Computed values

Task: estimate the r2SCAN+SOC result for Ag6OF4 (Cc).
Answer: valence-band spin-splitting energy 45 meV, spin-splitting parameter α of the valence band 0.20 eV Å, spin splitting ΔCB 11 meV and spin-splitting coefficient αCB 0.27 eV Å

Q: What does r2SCAN+SOC give for monoclinic C12H11N2O8V (#11)?
A: The valence-band spin-splitting energy is 0.00 meV, the spin-splitting parameter α of the valence band is 0.00 eV Å, the spin splitting ΔCB is 0.00 meV and the spin-splitting coefficient αCB is 0.00 eV Å.

Task: estimate the r2SCAN+SOC result for tetragonal Ag1 La1 Se2 (#113).
Answer: valence-band spin-splitting energy 0.00 meV, spin-splitting parameter α of the valence band 0.08 eV Å and spin splitting ΔCB 0.00 meV

Q: What does r2SCAN+SOC give for rhombohedral Br1 H1 I1 Y1 (#160)?
A: The valence-band spin-splitting energy is 190 meV and the spin splitting ΔCB is 20 meV.

Task: estimate the r2SCAN+SOC result for tetragonal ordered Ba0.75Ca0.25F2 (#139).
Answer: valence-band spin-splitting energy 0.00 meV, spin-splitting parameter α of the valence band 0.00 eV Å, spin splitting ΔCB 0.00 meV and spin-splitting coefficient αCB 0.00 eV Å

Task: estimate the r2SCAN+SOC result for X1-yttrium monosilicate.
Answer: valence-band spin-splitting energy 0.00 meV, spin-splitting parameter α of the valence band 0.00 eV Å, spin splitting ΔCB 0.00 meV and spin-splitting coefficient αCB 0.00 eV Å

Q: What does r2SCAN+SOC give for YSb5O12 (R-3m)?
A: The valence-band spin-splitting energy is 0.00 meV, the spin-splitting parameter α of the valence band is 0.00 eV Å, the spin splitting ΔCB is 0.00 meV and the spin-splitting coefficient αCB is 0.00 eV Å.

Q: What does r2SCAN+SOC give for orthorhombic Cs2 Ni2 Pt1 Se4 (#69)?
A: The valence-band spin-splitting energy is 0.00 meV, the spin-splitting parameter α of the valence band is 0.00 eV Å, the spin splitting ΔCB is 0.00 meV and the spin-splitting coefficient αCB is 0.00 eV Å.

Q: What does r2SCAN+SOC give for monoclinic Bi1 La2 Na1 O6 (#14)?
A: The valence-band spin-splitting energy is 0.00 meV, the spin-splitting parameter α of the valence band is 0.00 eV Å, the spin splitting ΔCB is 0.00 meV and the spin-splitting coefficient αCB is 0.00 eV Å.

Task: estimate the r2SCAN+SOC result for monoclinic O6 Pt1 Sr2 Te1 (#12).
Answer: valence-band spin-splitting energy 0.00 meV, spin-splitting parameter α of the valence band 0.00 eV Å, spin splitting ΔCB 0.00 meV and spin-splitting coefficient αCB 0.00 eV Å

Q: What does r2SCAN+SOC give for monoclinic Cs3 O8 P2 Y1 (#4)?
A: The valence-band spin-splitting energy is 1 meV and the spin splitting ΔCB is 0.00 meV.

Q: What does r2SCAN+SOC give for K2MgHgF6 (Fm-3m)?
A: The valence-band spin-splitting energy is 0.00 meV, the spin-splitting parameter α of the valence band is 0.00 eV Å, the spin splitting ΔCB is 0.00 meV and the spin-splitting coefficient αCB is 0.00 eV Å.

Task: estimate the r2SCAN+SOC result for rhombohedral Cl18 Cs2 Pb1 Ta6 (#148).
Answer: valence-band spin-splitting energy 0.00 meV, spin-splitting parameter α of the valence band 0.00 eV Å, spin splitting ΔCB 0.00 meV and spin-splitting coefficient αCB 0.00 eV Å

Q: What does r2SCAN+SOC give for monoclinic ordered PtSe0.5S1.5 (#12)?
A: The valence-band spin-splitting energy is 0.00 meV, the spin-splitting parameter α of the valence band is 0.00 eV Å, the spin splitting ΔCB is 0.00 meV and the spin-splitting coefficient αCB is 0.00 eV Å.

Task: estimate the r2SCAN+SOC result for orthorhombic H2 I1 Na3 (#71).
Answer: valence-band spin-splitting energy 0.00 meV, spin-splitting parameter α of the valence band 0.00 eV Å, spin splitting ΔCB 0.00 meV and spin-splitting coefficient αCB 0.00 eV Å

Task: estimate the r2SCAN+SOC result for monoclinic ordered Rb0.5Na1.5AgBi (#6).
Answer: valence-band spin-splitting energy 33 meV, spin splitting ΔCB 18 meV and spin-splitting coefficient αCB 0.83 eV Å

Task: estimate the r2SCAN+SOC result for tetragonal Ge3 O4 (#135).
Answer: valence-band spin-splitting energy 0.00 meV, spin-splitting parameter α of the valence band 0.00 eV Å, spin splitting ΔCB 0.00 meV and spin-splitting coefficient αCB 0.00 eV Å

Task: estimate the r2SCAN+SOC result for tetragonal As4 Ba4 Ge1 (#137).
Answer: valence-band spin-splitting energy 0.00 meV, spin-splitting parameter α of the valence band 0.00 eV Å, spin splitting ΔCB 0.00 meV and spin-splitting coefficient αCB 0.00 eV Å

Task: estimate the r2SCAN+SOC result for trigonal Ag1 Ce1 F6 Rb1 (#149).
Answer: valence-band spin-splitting energy 28 meV and spin splitting ΔCB 1 meV

Q: What does r2SCAN+SOC give for orthorhombic O6 Si2 Ti1 (#61)?
A: The valence-band spin-splitting energy is 0.00 meV, the spin-splitting parameter α of the valence band is 0.00 eV Å, the spin splitting ΔCB is 0.00 meV and the spin-splitting coefficient αCB is 0.00 eV Å.

Task: estimate the r2SCAN+SOC result for orthorhombic N6 Sr7 Ti1 (#60).
Answer: valence-band spin-splitting energy 0.00 meV, spin-splitting parameter α of the valence band 0.00 eV Å, spin splitting ΔCB 0.00 meV and spin-splitting coefficient αCB 0.00 eV Å

Q: What does r2SCAN+SOC give for tetragonal AlAs (aluminium arsenide) (#136)?
A: The valence-band spin-splitting energy is 0.00 meV, the spin-splitting parameter α of the valence band is 0.00 eV Å, the spin splitting ΔCB is 0.00 meV and the spin-splitting coefficient αCB is 0.00 eV Å.

Task: estimate the r2SCAN+SOC result for monoclinic Bi1 La1 O3 (#15).
Answer: valence-band spin-splitting energy 0.00 meV, spin-splitting parameter α of the valence band 0.00 eV Å, spin splitting ΔCB 0.00 meV and spin-splitting coefficient αCB 0.00 eV Å

Task: estimate the r2SCAN+SOC result for trigonal Cl6 K1 Mg1 Rh1 (#149).
Answer: valence-band spin-splitting energy 58 meV, spin-splitting parameter α of the valence band 0.16 eV Å and spin splitting ΔCB 7 meV

Task: estimate the r2SCAN+SOC result for monoclinic Ga1 Na1 O8 Se2 (#12).
Answer: valence-band spin-splitting energy 0.00 meV, spin-splitting parameter α of the valence band 0.00 eV Å, spin splitting ΔCB 0.00 meV and spin-splitting coefficient αCB 0.00 eV Å

Task: estimate the r2SCAN+SOC result for trigonal Cl6 Rb1 Sc1 Sn1 (#149).
Answer: valence-band spin-splitting energy 21 meV and spin splitting ΔCB 22 meV

Q: What does r2SCAN+SOC give for KCd3Cl7·4H2O (P21/m)?
A: The valence-band spin-splitting energy is 0.00 meV, the spin-splitting parameter α of the valence band is 0.00 eV Å, the spin splitting ΔCB is 0.00 meV and the spin-splitting coefficient αCB is 0.00 eV Å.

Task: estimate the r2SCAN+SOC result for monoclinic Ag1 La1 Se1 Te1 (#14).
Answer: valence-band spin-splitting energy 0.00 meV, spin-splitting parameter α of the valence band 0.00 eV Å, spin splitting ΔCB 0.00 meV and spin-splitting coefficient αCB 0.00 eV Å

Task: estimate the r2SCAN+SOC result for CsKAs2P (Fmmm).
Answer: valence-band spin-splitting energy 0.00 meV, spin-splitting parameter α of the valence band 0.00 eV Å, spin splitting ΔCB 0.00 meV and spin-splitting coefficient αCB 0.00 eV Å

Task: estimate the r2SCAN+SOC result for trigonal C6H18ClN3O7S (#159).
Answer: valence-band spin-splitting energy 6 meV, spin-splitting parameter α of the valence band 0.05 eV Å and spin splitting ΔCB 0.00 meV

Q: What does r2SCAN+SOC give for triclinic C5H16Cl2O9P2Zn (#2)?
A: The valence-band spin-splitting energy is 0.00 meV, the spin-splitting parameter α of the valence band is 0.00 eV Å, the spin splitting ΔCB is 0.00 meV and the spin-splitting coefficient αCB is 0.00 eV Å.

Q: What does r2SCAN+SOC give for BrCl (Cmcm)?
A: The valence-band spin-splitting energy is 0.00 meV, the spin-splitting parameter α of the valence band is 0.00 eV Å, the spin splitting ΔCB is 0.00 meV and the spin-splitting coefficient αCB is 0.00 eV Å.